Simulation summary

[HSE06 ΔSCF on r2SCAN geometries] amorphous multicomponent oxide with In, Ga and Zn cations in a mole ratio of 2:1:2, In atom (neighbours O at 2.10, 2.11, 2.12, 2.16 and 2.32 Å; nearest metal Zn at 3.07 Å), defect-free quenched configuration #1 (remark: not checked against measurements; a learned potential made the glass): In 3d chemical shift in binding energy, referenced to the average of all In sites in the defect-free film = -0.24 eV
[LAK ΔSCF on r2SCAN geometries] InGaZnO4 with an amorphous structure, In atom (neighbours O at 2.09, 2.17, 2.19, 2.20 and 2.20 Å; nearest metal Zn at 2.89 Å; 2.5 Å from the defect) at an O vacancy (charge +2; the missing O was bonded to 2 In and 1 Ga; nearest metals Ga at 2.4 Å, In at 2.5 Å, In at 2.5 Å, Ga at 3.0 Å and Zn at 3.1 Å) (remark: not checked against measurements; a learned potential made the glass; without the cell's charged background, about 0.2 eV higher per unit of positive charge): In 3d chemical shift in binding energy, referenced to the average of all In sites in the defect-free film = 0.45 eV